Simulation summary

## amorphous InGaZnO_x (In/Ga/Zn molar ratio 1/1/2), In atom (neighbours O at 2.02, 2.06 and 2.06 Å; H at 1.79 Å; nearest metal Ga at 3.16 Å; 1.79 Å from the defect) at an O vacancy holding two H (charge 0; as two H on metals; the missing O was bonded to 1 In, 1 Ga and 2 Zn; nearest metals In at 1.9 Å, Zn at 2.4 Å, Zn at 2.4 Å, Ga at 2.7 Å and Zn at 3.4 Å)
DFT (r2SCAN) results
remark: not checked against measurements; a learned potential made the glass; includes a lasting rearrangement of the glass; with the core hole its sign may differ
initial-state In 1s binding-energy shift (relative to its element's mean in the defect-free film): 0.75 eV
initial-state In 1s binding-energy shift (relative to the same atom without the defect): 0.28 eV

## amorphous InGaZnO4, In atom (bonded to 5 O; to 6 O without the defect; 2.45 Å from the defect) at an O vacancy holding one H (charge +1; as H on metal; the missing O was bonded to 1 In, 1 Ga and 2 Zn; nearest metals Ga at 1.9 Å, Zn at 2.3 Å, Zn at 2.4 Å, In at 2.5 Å and Zn at 3.2 Å)
DFT (r2SCAN) results
remark: not checked against measurements; a learned potential made the glass; without the cell's charged background, about 0.2 eV higher per unit of positive charge; with the core hole its sign may differ
initial-state In 1s binding-energy shift (relative to its element's mean in the defect-free film): 0.13 eV
initial-state In 1s binding-energy shift (relative to the same atom without the defect): 0.19 eV

## amorphous InGaZnO_x (In/Ga/Zn molar ratio 4/2/3), In atom (with a share of the trapped electrons; neighbours O at 2.11, 2.12, 2.17 and 2.20 Å; nearest metal Zn at 2.60 Å; 2.17 Å from the defect) at an O vacancy holding one H (charge -1; as H on metal; the missing O was bonded to 1 In, 1 Ga and 2 Zn; nearest metals Zn at 1.6 Å, In at 2.0 Å, In at 2.2 Å, Zn at 2.3 Å and Ga at 3.0 Å)
DFT (r2SCAN) results
remark: not checked against measurements; a learned potential made the glass; it may ionize in a larger cell; metals trap two of the electrons, and in HSE06 such forms are almost never as stable as charge +1; without the cell's charged background, about 0.2 eV higher per unit of positive charge; with the core hole its sign may differ
initial-state In 1s binding-energy shift (relative to its element's mean in the defect-free film): 0.47 eV
initial-state In 1s binding-energy shift (relative to the same atom without the defect): 0.35 eV

## amorphous In-Zn-O with In:Zn = 1:1, In atom (bonded to 6 O; 2.55 Å from the defect) at an O vacancy holding one H (charge -1; as H on metal; the missing O was bonded to 4 In; nearest metals In at 1.9 Å, In at 2.1 Å, In at 2.3 Å, In at 2.6 Å and Zn at 3.1 Å)
DFT (r2SCAN) results
remark: not checked against measurements; a learned potential made the glass; it may ionize in a larger cell; metals trap two of the electrons, and in HSE06 such forms are almost never as stable as charge +1; without the cell's charged background, about 0.2 eV higher per unit of positive charge; with the core hole its sign may differ
initial-state In 1s binding-energy shift (relative to its element's mean in the defect-free film): 0.05 eV
initial-state In 1s binding-energy shift (relative to the same atom without the defect): 0.09 eV

## amorphous InGaZnO_x (In/Ga/Zn molar ratio 1/3/2), In atom (bonded to 6 O; 3.20 Å from the defect) at interstitial H (charge -1; as H on metal; nearest metals Zn at 1.8 Å, In at 1.9 Å, Ga at 2.7 Å, In at 3.2 Å and Ga at 3.2 Å)
DFT (r2SCAN) results
remark: not checked against measurements; a learned potential made the glass; usually not the lowest form at this charge; without the cell's charged background, about 0.2 eV higher per unit of positive charge; with the core hole its sign may differ
initial-state In 1s binding-energy shift (relative to its element's mean in the defect-free film): 0.08 eV
initial-state In 1s binding-energy shift (relative to the same atom without the defect): 0.23 eV

## amorphous In2O3, In atom (bonded to 6 O; to 5 O without the defect; 3.14 Å from the defect) at an O vacancy (charge +2; the missing O was bonded to 4 In; nearest metals In at 1.9 Å, In at 2.3 Å, In at 2.6 Å, In at 2.8 Å and In at 3.0 Å)
DFT (r2SCAN) results
remark: not checked against measurements; a learned potential made the glass; without the cell's charged background, about 0.2 eV higher per unit of positive charge; with the core hole its sign may differ
initial-state In 1s binding-energy shift (relative to its element's mean in the defect-free film): 0.02 eV
initial-state In 1s binding-energy shift (relative to the same atom without the defect): -0.33 eV

## amorphous InGaZnO_x (In/Ga/Zn molar ratio 3/1/2), In atom (bonded to 6 O; 2.65 Å from the defect) at interstitial H (charge +1; as a hydroxyl; nearest metals In at 2.6 Å, In at 2.7 Å, Ga at 2.9 Å, In at 3.0 Å and Ga at 3.1 Å)
DFT (r2SCAN) results
remark: not checked against measurements; a learned potential made the glass; without the cell's charged background, about 0.2 eV higher per unit of positive charge; with the core hole its sign may differ
initial-state In 1s binding-energy shift (relative to its element's mean in the defect-free film): -0.39 eV
initial-state In 1s binding-energy shift (relative to the same atom without the defect): 0.12 eV

## amorphous InGaZnO_x (In/Ga/Zn molar ratio 10/1/1), In atom (neighbours O at 2.13, 2.13, 2.18, 2.22, 2.23 and 2.29 Å; nearest metal Ga at 3.10 Å), pristine structure from quench run 2
DFT (r2SCAN) results
remark: not checked against measurements; a learned potential made the glass
initial-state In 1s binding-energy shift (relative to its element's mean in the defect-free film): 0.18 eV

## amorphous InGaZnO_x (In/Ga/Zn molar ratio 1/2/1), In atom (with a share of the trapped electrons; neighbours O at 2.10, 2.30, 2.37 and 2.59 Å; nearest metal In at 2.76 Å; 1.81 Å from the defect) at an O vacancy (charge 0; the missing O was bonded to 3 In; nearest metals In at 1.8 Å, In at 2.0 Å, In at 2.6 Å, Ga at 3.4 Å and Ga at 4.0 Å)
DFT (r2SCAN) results
remark: not checked against measurements; a learned potential made the glass; includes a lasting rearrangement of the glass; with the core hole its sign may differ
initial-state In 1s binding-energy shift (relative to its element's mean in the defect-free film): 0.20 eV
initial-state In 1s binding-energy shift (relative to the same atom without the defect): 0.08 eV

## amorphous In-Zn-O with In:Zn = 1:2, In atom (bonded to 6 O; 2.58 Å from the defect) at interstitial H (charge -1; as a hydroxyl; nearest metals Zn at 2.4 Å, Zn at 2.5 Å, In at 2.6 Å, In at 2.6 Å and In at 2.8 Å)
DFT (r2SCAN) results
remark: not checked against measurements; a learned potential made the glass; it may ionize in a larger cell; metals trap two of the electrons, and in HSE06 such forms are almost never as stable as charge +1; includes a lasting rearrangement of the glass; without the cell's charged background, about 0.2 eV higher per unit of positive charge; with the core hole its sign may differ
initial-state In 1s binding-energy shift (relative to its element's mean in the defect-free film): -0.21 eV
initial-state In 1s binding-energy shift (relative to the same atom without the defect): -0.24 eV

## amorphous In-Ga-O with In:Ga = 3:1, In atom (bonded to 4 O; to 5 O without the defect; 2.48 Å from the defect) at an O vacancy holding one H (charge +1; as H on metal; the missing O was bonded to 2 In and 1 Ga; nearest metals Ga at 1.8 Å, In at 2.6 Å, In at 2.6 Å, Ga at 2.9 Å and In at 3.6 Å)
DFT (r2SCAN) results
remark: not checked against measurements; a learned potential made the glass; without the cell's charged background, about 0.2 eV higher per unit of positive charge; with the core hole its sign may differ
initial-state In 1s binding-energy shift (relative to its element's mean in the defect-free film): 0.25 eV
initial-state In 1s binding-energy shift (relative to the same atom without the defect): 0.12 eV

## amorphous In-Ga-Zn oxide (In:Ga:Zn = 2:1:1), In atom (bonded to 6 O; 3.80 Å from the defect) at interstitial H (charge +1; as a hydroxyl; nearest metals Zn at 2.5 Å, In at 2.7 Å, In at 2.8 Å, In at 3.2 Å and In at 3.2 Å)
DFT (r2SCAN) results
remark: not checked against measurements; a learned potential made the glass; without the cell's charged background, about 0.2 eV higher per unit of positive charge; with the core hole its sign may differ
initial-state In 1s binding-energy shift (relative to its element's mean in the defect-free film): 0.03 eV
initial-state In 1s binding-energy shift (relative to the same atom without the defect): 0.07 eV

## amorphous In-Zn-O with In:Zn = 1:3, In atom (bonded to 6 O; 3.59 Å from the defect) at an O vacancy holding two H (charge +2; as one H on metal and a hydroxyl; the missing O was bonded to 2 In and 2 Zn; nearest metals Zn at 1.8 Å, Zn at 2.3 Å, In at 2.5 Å, In at 2.6 Å and Zn at 2.8 Å)
DFT (r2SCAN) results
remark: not checked against measurements; a learned potential made the glass; without the cell's charged background, about 0.2 eV higher per unit of positive charge; with the core hole its sign may differ
initial-state In 1s binding-energy shift (relative to its element's mean in the defect-free film): 0.05 eV
initial-state In 1s binding-energy shift (relative to the same atom without the defect): 0.06 eV

## amorphous InGaZnO_x (In/Ga/Zn molar ratio 1/3/6), In atom (bonded to 5 O; 3.85 Å from the defect) at an O vacancy (charge +2; the missing O was bonded to 1 Ga and 3 Zn; nearest metals Zn at 2.2 Å, Ga at 2.5 Å, Zn at 2.6 Å, Zn at 2.7 Å and Zn at 3.4 Å)
DFT (r2SCAN) results
remark: not checked against measurements; a learned potential made the glass; without the cell's charged background, about 0.2 eV higher per unit of positive charge; with the core hole its sign may differ
initial-state In 1s binding-energy shift (relative to its element's mean in the defect-free film): 0.38 eV
initial-state In 1s binding-energy shift (relative to the same atom without the defect): 0.17 eV

## amorphous InGaZnO_x (In/Ga/Zn molar ratio 3/2/1), In atom (bonded to 6 O; 2.06 Å from the defect) at an O vacancy (charge +2; the missing O was bonded to 3 In and 1 Ga; nearest metals In at 2.1 Å, In at 2.5 Å, In at 2.5 Å, Ga at 2.8 Å and Ga at 3.7 Å)
DFT (r2SCAN) results
remark: not checked against measurements; a learned potential made the glass; without the cell's charged background, about 0.2 eV higher per unit of positive charge; with the core hole its sign may differ
initial-state In 1s binding-energy shift (relative to its element's mean in the defect-free film): 0.06 eV
initial-state In 1s binding-energy shift (relative to the same atom without the defect): 0.16 eV

## amorphous InGaZnO_x (In/Ga/Zn molar ratio 3/1/1), In atom (neighbours O at 2.00, 2.05, 2.08 and 2.14 Å; nearest metal Zn at 2.86 Å; 2.61 Å from the defect) at interstitial H (charge +1; as a hydroxyl; nearest metals In at 2.6 Å, In at 2.7 Å, In at 2.8 Å, Ga at 2.8 Å and In at 3.0 Å)
DFT (r2SCAN) results
remark: not checked against measurements; a learned potential made the glass; without the cell's charged background, about 0.2 eV higher per unit of positive charge; with the core hole its sign may differ
initial-state In 1s binding-energy shift (relative to its element's mean in the defect-free film): 0.32 eV
initial-state In 1s binding-energy shift (relative to the same atom without the defect): 0.46 eV

## amorphous In-Ga-Zn oxide (In:Ga:Zn = 5:1:3), In atom (bonded to 6 O; 2.72 Å from the defect) at interstitial H (charge -1; as H on metal; nearest metals In at 1.8 Å, Zn at 1.9 Å, In at 2.7 Å, Zn at 2.8 Å and Zn at 3.6 Å)
DFT (r2SCAN) results
remark: not checked against measurements; a learned potential made the glass; usually not the lowest form at this charge; without the cell's charged background, about 0.2 eV higher per unit of positive charge; with the core hole its sign may differ
initial-state In 1s binding-energy shift (relative to its element's mean in the defect-free film): -0.03 eV
initial-state In 1s binding-energy shift (relative to the same atom without the defect): 0.01 eV

## amorphous In-Ga-O with In:Ga = 2:1, In atom (bonded to 6 O; 2.38 Å from the defect) at an O vacancy holding two H (charge +2; as one H on metal and a hydroxyl; the missing O was bonded to 4 In; nearest metals In at 2.1 Å, In at 2.2 Å, In at 2.3 Å, In at 2.6 Å and In at 3.6 Å)
DFT (r2SCAN) results
remark: not checked against measurements; a learned potential made the glass; without the cell's charged background, about 0.2 eV higher per unit of positive charge; with the core hole its sign may differ
initial-state In 1s binding-energy shift (relative to its element's mean in the defect-free film): 0.57 eV
initial-state In 1s binding-energy shift (relative to the same atom without the defect): 0.43 eV

## amorphous InGaZnO_x (In/Ga/Zn molar ratio 1/4/1), In atom (bonded to 5 O; to 6 O without the defect; 3.35 Å from the defect) at interstitial H (charge +1; as a hydroxyl; nearest metals Ga at 2.5 Å, Zn at 2.5 Å, In at 3.0 Å, Ga at 3.4 Å and In at 3.4 Å)
DFT (r2SCAN) results
remark: not checked against measurements; a learned potential made the glass; without the cell's charged background, about 0.2 eV higher per unit of positive charge; with the core hole its sign may differ
initial-state In 1s binding-energy shift (relative to its element's mean in the defect-free film): 0.27 eV
initial-state In 1s binding-energy shift (relative to the same atom without the defect): 0.32 eV

## amorphous InGaZnO_x (In/Ga/Zn molar ratio 2/2/1), In atom (with a share of the trapped electrons; neighbours O at 2.19, 2.28, 2.39 and 2.47 Å; nearest metal In at 2.80 Å; 2.52 Å from the defect) at interstitial H (charge -1; as a hydroxyl; nearest metals Zn at 2.2 Å, In at 2.5 Å, In at 2.6 Å, Ga at 2.7 Å and Zn at 2.7 Å)
DFT (r2SCAN) results
remark: not checked against measurements; a learned potential made the glass; metals trap two of the electrons, and in HSE06 such forms are almost never as stable as charge +1; includes a lasting rearrangement of the glass; without the cell's charged background, about 0.2 eV higher per unit of positive charge; with the core hole its sign may differ
initial-state In 1s binding-energy shift (relative to its element's mean in the defect-free film): 0.64 eV
initial-state In 1s binding-energy shift (relative to the same atom without the defect): 0.43 eV

## amorphous In-Zn-O with In:Zn = 2:1, In atom (bonded to 5 O; 3.00 Å from the defect) at an O vacancy (charge 0; the missing O was bonded to 3 In and 1 Zn; nearest metals In at 1.7 Å, Zn at 1.8 Å, In at 2.2 Å, In at 3.0 Å and In at 3.3 Å)
DFT (r2SCAN) results
remark: not checked against measurements; a learned potential made the glass; it may ionize in a larger cell; with the core hole its sign may differ
initial-state In 1s binding-energy shift (relative to its element's mean in the defect-free film): 0.24 eV
initial-state In 1s binding-energy shift (relative to the same atom without the defect): 0.36 eV

## amorphous InGaZnO_x (In/Ga/Zn molar ratio 4/1/1), In atom (bonded to 5 O; 3.70 Å from the defect) at an O vacancy holding one H (charge +1; as H on metal; the missing O was bonded to 3 In and 1 Zn; nearest metals Zn at 1.9 Å, In at 2.1 Å, In at 2.2 Å, In at 2.4 Å and In at 3.6 Å)
DFT (r2SCAN) results
remark: not checked against measurements; a learned potential made the glass; without the cell's charged background, about 0.2 eV higher per unit of positive charge; with the core hole its sign may differ
initial-state In 1s binding-energy shift (relative to its element's mean in the defect-free film): -0.30 eV
initial-state In 1s binding-energy shift (relative to the same atom without the defect): 0.10 eV

## amorphous In-Ga oxide (In:Ga = 1:2), In atom (bonded to 5 O; 2.76 Å from the defect) at an O vacancy (charge 0; the missing O was bonded to 2 In and 2 Ga; nearest metals Ga at 1.8 Å, In at 1.8 Å, Ga at 2.2 Å, In at 2.8 Å and Ga at 3.5 Å)
DFT (r2SCAN) results
remark: not checked against measurements; a learned potential made the glass; includes a lasting rearrangement of the glass; with the core hole its sign may differ
initial-state In 1s binding-energy shift (relative to its element's mean in the defect-free film): -0.03 eV
initial-state In 1s binding-energy shift (relative to the same atom without the defect): 0.00 eV

## amorphous In-Ga-O with In:Ga = 1:1, In atom (bonded to 4 O and 1 H; to 5 O without the defect; 1.98 Å from the defect) at interstitial H (charge -1; as H on metal; nearest metals Ga at 1.8 Å, In at 2.0 Å, In at 2.7 Å, In at 3.1 Å and In at 3.4 Å)
DFT (r2SCAN) results
remark: not checked against measurements; a learned potential made the glass; usually not the lowest form at this charge; includes a lasting rearrangement of the glass; without the cell's charged background, about 0.2 eV higher per unit of positive charge; with the core hole its sign may differ
initial-state In 1s binding-energy shift (relative to its element's mean in the defect-free film): -0.24 eV
initial-state In 1s binding-energy shift (relative to the same atom without the defect): -0.29 eV